First-principles data

When the exchange of a solute Ga atom with a neighboring Cu vacancy in Cu (copper) (space group Fm$\bar{3}$m) (2.53 Å hop along (0, 0.5, 0.5) in fractional coordinates) is calculated with PBEsol (remark: not checked against measurements), the migration energy E$_{m}$ is 0.53 eV.
We ran RPBE on the jump of one solute Ti atom into a neighboring Ta vacancy in Ta (space group Im-3m) (2.86 Å jump with fractional vector 0.5, 0.5, 0.5) (remark: not checked against measurements) and found that its migration energy E$_{m}$ is 0.50 eV.
When the vacancy-mediated Si self-diffusion jump in MoSi$_{2}$ (moly disilicide) (space group I4/mmm) (2.63 Å hop along (-0.5, -0.5, -0.17) in fractional coordinates) is calculated with PBEsol (remark: not checked against measurements), the migration energy E$_{m}$ is 0.58 eV.
We ran RPBE on the vacancy-mediated Ti self-diffusion jump in Al$_{2}$Ti (space group Cmmm) (3.92 Å hop, jump vector (1, 0, 0) in fractional coordinates, a < b) (remark: not checked against measurements) and found that its migration energy E$_{m}$ is 4.91 eV.